According to DFT-r2SCAN, thiospinel CuTi₂S₄ has a ΔE_f of -1.36 eV/atom.
According to DFT-r2SCAN, hexagonal LiCaAs (space group P6₃/mmc, no. 194) has a ΔE_f of -1.21 eV/atom.
According to DFT-r2SCAN, monoclinic Tl₂SnS₃ (space group C2/m, no. 12) has a ΔE_f of -0.50 eV/atom.
According to DFT-r2SCAN, monoclinic Li₃GaAl₂O₆ (space group C2/m, no. 12) has a ΔE_f of -2.70 eV/atom.
According to r²SCAN+rVV10, tetragonal potassium chromium trifluoride has a ΔE_f of -2.90 eV/atom.
At the r²SCAN+D4 level, N3Cl (space group Cmc21) shows a ΔE_f of 0.73 eV/atom.
According to r²SCAN+rVV10, tetragonal CsTl₃Te₄ (space group I422, no. 97) has a ΔE_f of -0.46 eV/atom.
At the DFT-r2SCAN level, CaMgZnN2 (space group P2/m) shows a ΔE_f of -0.78 eV/atom.